DFT results

Compound  Space group  Case  Functional  Remark  Heat of formation [eV atom⁻¹]
La1 N1 Ni2 Sb1  Cmcm  -  r²SCAN+rVV10  -  -0.75
Ir2 Mn1 Ru3  P2/m  -  AM05  doubtful: it includes the strain energy of another functional's geometry  0.00
Eu5 Pd2  C2/c  -  PET-OMat-S (machine-learned potential)  -  -0.50
In1 Pd6 Sn7  Cm  -  PET-OMAD-S (machine-learned potential)  -  -0.48
Ru1 S1 Zr6  P1̄  -  r2SCAN  -  -0.53
orthorhombic cesium lead tribromide  -  -  revTPSS  doubtful: it includes the strain energy of another functional's geometry  -1.41
TiRh4Al5  P4/mmm  -  PBEsol  -  -0.95
Cr1 Mo3 Nb2  R3̄m  -  PET-OMat-S (machine-learned potential)  -  0.08
Au6 Ba1 Pd2 Sr7  Fmm2  -  r2SCAN  -  -0.78
BaSrTiMnSe6  P3m1  -  PET-OMat-S (machine-learned potential)  -  -1.25
Zr4GeC2As  P-6m2  -  r2SCAN  -  -1.05
ordered As₂S₁.₅Te₁.₅  Cm  2D slab, layer count 1  rev-vdW-DF2  -  -0.02
N1 Sc3 Si1  P4/mbm  -  BEEF-vdW  doubtful: it includes the strain energy of another functional's geometry  -1.10
ordered Ta₀.₅Nb₀.₅S₂  C2/m  -  LDA  doubtful: it includes the strain energy of another functional's geometry  -1.34
C4 N3 Na4 P1  Fmm2  -  r2SCAN  -  -0.09
F1 In1 S4 Sb2  C2/m  -  rev-vdW-DF2  -  -0.78